HSE06 gives hexagonal CdBaOS (P6_3mc, hexagonal) a lattice constant a of 4.200 Å, a lattice constant c of 12.52 Å, a density of 5.172 g/cm³, a mean distance to the nearest neighbour of 2.347 Å and a shortest distance between two atoms of 2.124 Å.

HSE06 predicts that Hf3AlP (Cmcm) has a calculated band gap of 0.00 eV.

HSE06 gives the (010) surface of BeHg5Te6 (Cm) (6.7 Å film) a calculated smallest direct gap of 1.715 eV.

r2SCAN+rVV10 gives tetragonal Th2Ge (I4/mcm, tetragonal) a volume of 27.6 Å³/atom.

PET-OMat-S (machine-learned potential) predicts that a neutral Rh-on-Zr antisite in Zr3IrRhAuZn3 (P3) (27-atom cell, from the pure elements) has a formation energy of 1.73 eV.

LDA gives chalcopyrite ZnSiSb2 (110) (slab thickness = 6.4 Å) (remark: doubtful) a work function of 4.98 eV.

DD-RSH-CAM predicts that cubic lutetium aluminium garnet (Lu3Al5O12) (Ia-3d, cubic) has a calculated widest gap near the Fermi level of 8.451 eV and a calculated gap between filled and empty levels of 8.451 eV. As measured, it has a band gap of 7.0 eV (garnet).

HSE06 gives the (11-20) surface of CaAuP (P63/mmc) (8.5 Å film) a calculated band gap of 1.50 eV.